First-principles data

Pd2B (Pnnm), -1% uniaxial strain along [001] by GGA-PBEsol (remark: without LO-TO splitting) → top optical phonon 596 cm-1